First-principles data

otherwise clean Si(001)-2×1, with one Sn atom in the nearest like top site that isn't bonded to the site, reaction H* + H* → H2(g) (recombinative desorption) at neighbouring atoms of two dimers in one row (Si-H and Si-H), 2.36 nm² cell by r2SCAN+rVV10 (remark: a bare dimer is flat rather than buckled in some state) -> ΔZPE‡ -0.10 eV, zero-point energy correction to the reaction energy to the separated products -0.16 eV
O-site F dopant in amorphous InGaZnO (In/Ga/Zn = 2/1/3), O site whose first shell was In (2.10, 2.10, 2.26 Å) and Zn (2.17 Å), electron chemical potential at the CBM, atomic chemical potentials set by ½F2 and ½O2 by HSE06 hybrid DFT (remark: a learned potential made the glass; not checked against measurements; one site in one model; in a larger cell the conduction band may take its electrons) -> formation energy at charge -1 1.24 eV
an isolated pair of neutral Be and Sr atoms, lowest electronic state found, head-on collision, by centre-of-mass energy by scalar-relativistic Hartree-Fock (remark: not checked against measurements) -> r_min at 1000 eV 0.3448 Å, r_min at 3000 eV 0.2011 Å
dissociative ionization of gaseous TiHCl into TiCl + H⁺ + 2 e⁻ by electron impact by ωB97M-V//ωB97X-D3(BJ) (remark: not checked against measurements) -> thermochemical threshold at 0 K 16.30 eV
GaAs (F-43m) with Ge on 1.56% of the Ga sites (3.4×10²⁰ cm⁻³), periodic array of neutral dopants, at the undoped r2SCAN lattice, no spin-orbit coupling by LAK on r2SCAN geometries (remark: the same calculation in HSE06 missed its lab check; the sampled k-points may miss some valleys) -> electron effective mass from the plasma frequency 0.192 m_0, unscreened free-carrier plasma energy 1.57 eV
single Cl atom adsorbed on Mo(110) by transition-state theory on r2SCAN+rVV10 (remark: this method missed its lab check on barriers) -> hopping rate per path in the easiest direction at 25 °C 6.9e+08 s⁻¹, hopping rate per path in the easiest direction at 100 °C 3.9e+09 s⁻¹, hopping rate per path in the easiest direction at 250 °C 2.8e+10 s⁻¹, hopping rate per path in the easiest direction at 400 °C 8.4e+10 s⁻¹
zinc-blende SiGe (F-43m), F_i defect, an ordered alloy, charge 0, spin 1/2, about Cs symmetry, nucleus: Si with 4 Ge at 2.36 to 2.40 Å, 2.36 Å from the atom with the most spin, mean of 3 alike by PBEsol on HSE06 geometries (remark: this charge is never the stable one; the isotropic part lacks core polarization) -> isotropic part of the ²⁹Si hyperfine tensor -68.7 MHz, silicon-29 dipolar hyperfine coupling constant (A∥ − A_iso)/2 -2.48 MHz
ferroelectric LiTaO3 (R3c), Mo on Ta's site by r2SCAN with HSE06 band edges (remark: a charge may not be stable; such peaks were too low in GaN) -> luminescence band maximum for radiative capture of a hole by the defect with charge 0 2.54 eV
OH-terminated α-cristobalite SiO2(101) bearing 4.9 single Si–OH groups per square nanometer, surface O atom (bonded to Si, and to Hf of the adsorbate; 0.3 Å below the adsorbate-free surface's top heavy atom) beside reacted Hf(OEt)4 (turned into C8H21HfO4 (with H from the slab, on O)), θ = 0.61 nm⁻² by PBEsol ΔSCF on r2SCAN+rVV10 geometries (remark: its lab check passed, but had no case like this; other products may be lower) -> O 1s core-electron binding energy (CEBE) from the adsorbate-free substrate's vacuum level on a scale anchored to one measured line 535.99 eV, oxygen 1s core-electron binding energy shift (ΔCEBE) from the same level in the substrate -1.95 eV
α-Al2O3 (R-3c), Co_Al defect, ground-state configuration in each charge state by DD-r2SCAN (remark: the supercell may bias an open shell's anisotropy; not checked against measurements) -> ∂E^f/∂ε_biax, (001) plane, tensile ε > 0, q = -1, E_F = VBM -259 meV/%, rate of change of formation energy with axial tensile strain, stress applied along [100] only, charge -1, electron chemical potential at the valence band maximum -91 meV/%
oxygen vacancy near the interface of silicon (001) with Al2O3, 3.8 Å inside the a-Al2O3 layer, measured from interface 2 at the lower Si (001) face, site with 3 Al neighbours by HSE06 hybrid DFT (remark: one site in one model) -> net magnetic moment (spin only) in charge state 0 0.00 Bohr magnetons, d(Al–Al), shortest across the vacancy in the 0 charge state 2.66 Å
hydrogenated a-Si containing 10 atomic percent hydrogen (represented by H12Si108), reaction Si-Si + NH3 → Si-NH2 + H-Si of one molecule with one Si-Si bond, for cleavage of one 2.49 Å bond selected for a low saddle-point energy, between the attacked Si (bonded to 4 Si) and the leaving Si (bonded to 4 Si, at 82°, 111° and 132° to the bond) by PBE0-D3(BJ) on r2SCAN+rVV10 geometries (remark: a learned potential made the glass) -> computed E_LUMO − E_HOMO at Γ for the starting cell without the molecule 2.44 eV, computed Γ-point band gap of the supercell in the pre-reaction complex 2.44 eV, computed cell bandgap at the Γ point after the reaction 2.39 eV